Simulation summary

## YRu2P2 (I4/mmm, No. 139)
vdW-DF results
lowest ω_opt(Γ) (< 0 if imaginary): 93.70 cm⁻¹

## CdPbS2 (P-4m2, No. 115), with the lattice vectors of CdHgS2
MACE-MPA-0 (machine-learned potential) results
lowest ω_opt(Γ) (< 0 if imaginary): -37.61 cm⁻¹